When O-site C paired with Al-site Ga (C_O–Ga_Al) in alpha-Al2O3 [R-3c, No. 167] (charge +1, spin 1/2, about C1 symmetry, nucleus: O with 4 Al at 1.85 to 2.17 Å, 2.5 Å from the atom with the most spin) is calculated with r2SCAN on HSE06 geometries (remark: this charge is never the stable one), the quadrupole coupling eQVzz/h of ¹⁷O is 1.97 MHz and the net spin on the atom (in its Voronoi cell) is 0.060 electrons.